Simulation summary

## Pd segregated at the Σ9 (221)[1-10] symmetric tilt grain boundary in fcc Cu, one solute atom per 0.77 nm²
PBEsol results
remark: the same calculation in r2SCAN missed its lab check
segregation energy at the most stable site, relative to a substitutional site in bulk Cu (negative = favorable segregation): -0.09 eV